B3LYP-D4/C-PCM with 12 explicit outer waters run on [Ag(C2H2N3)(H2O)] in aqueous solution, linear, singlet, ligand bound by 1 ring N; ligand, in any protonation state: 1,2,4-triazole finished: mean length of the bonds between Ag and the ligand's endocyclic N = 2.087 angstrom, average Ag–OH₂ bond length = 2.150 angstrom, number of H-bonds donated to outer-shell waters = 2, no. of H-bonds accepted from outer H₂O = 4
B3LYP-D4/C-PCM with 12 explicit outer waters run on [Ag(C6H5N3)(H2O)3]⁺ cation in water, roughly tetrahedral, singlet, ligand bound by 1 ring N, protonated at ring N; ligand, in any protonation state: benzotriazole finished: mean length of the bonds between Ag and the ligand's endocyclic N = 2.226 angstrom, average Ag–OH₂ bond length = 2.455 angstrom, number of H-bonds donated to outer-shell waters = 7, no. of H-bonds accepted from outer H₂O = 5